Computed values

hybrid DFT (HSE06) run on 4H-SiC, Cl–Mg complex (ClC–MgSi), 4H polytype, charge 0, spin 1/2, on the hexagonal site of C and the quasi-cubic site of Si, about C1 symmetry, nucleus: C with 4 Si at 1.88 to 1.90 Å, 4.39 Å from the atom with the most spin finished: isotropic ¹³C hyperfine coupling constant = 24.1 MHz, dipolar ¹³C hyperfine coupling constant T (A∥ = a_iso + 2T) = 1.53 MHz, atomic spin population (Voronoi partitioning) = 0.016 electrons, local s-channel spin population (PAW-sphere projection) = 0.003 electrons, site-projected net spin of p character (PAW sphere) = 0.008 electrons